Simulation summary

1. WSTe, atomically thin sheet, parallel bilayer, S-on-W stacking: GGA-PBE (remark: doubtful) electron affinity 2.99 eV
2. WS2, sheet: PBE+D3(BJ) electron affinity 3.77 eV
3. Sb2SeTe2, atomically thin sheet: HSE06@PBE (remark: doubtful) electron affinity 4.33 eV
4. thallium(I) oxide, atomically thin sheet, 2L, parallel orientation, Tl eclipsing Tl: r2SCAN meta-GGA electron affinity 3.91 eV
5. gallium selenide, atomically thin sheet: r2SCAN+D3(BJ) electron affinity 3.50 eV
6. bismuth telluride, atomically thin sheet, parallel bilayer, Te-on-Bi stacking: RPBE+D3 electron affinity 4.18 eV
7. SnS2, sheet, two layers, parallel, S over Sn: PBE+D3(BJ) electron affinity 5.38 eV
8. molybdenum diselenide, atomically thin sheet, 2L, parallel orientation, Se eclipsing Se: DFT-LDA electron affinity 4.14 eV
9. MnBi2Te4, atomically thin sheet, parallel bilayer, Te-on-Bi stacking: r2SCAN+rVV10 electron affinity 4.09 eV
10. Bi2Se2Te, atomically thin sheet, parallel bilayer, Se-on-Te stacking: vdW-DF-cx electron affinity 4.90 eV
11. gallium telluride, atomically thin sheet, 180°-twisted bilayer, Te-on-Ga stacking: PBE+D3(BJ) electron affinity 4.06 eV
12. WSSe, atomically thin sheet: GGA-PBE (remark: doubtful) electron affinity 3.19 eV
13. InTe, sheet, two layers, turned 180°, Te over Te: r2SCAN+D3(BJ) electron affinity 3.79 eV
14. zirconium disulfide, atomically thin sheet, 180°-twisted bilayer, S-on-S stacking: PBE+D3(BJ) electron affinity 5.44 eV
15. BiSbSTe2, atomically thin sheet, 180°-twisted bilayer, Te-on-Te stacking: r2SCAN+rVV10 (remark: doubtful) electron affinity 4.23 eV
16. tungsten ditelluride, atomically thin sheet, bilayer, parallel stacking, Te above a hollow site: GGA-PBE (remark: doubtful) electron affinity 3.57 eV